[PBEsol] Ge2SiN4 (I-42d), (100)-plane biaxial strain: -2.25%: calculated bandgap energy = 2.67 eV
[GW (G₀W₀@PBE)] Li2ScYS4 (C2/m), fixed Li2ScBiS4 cell: calculated bandgap energy = 3.28 eV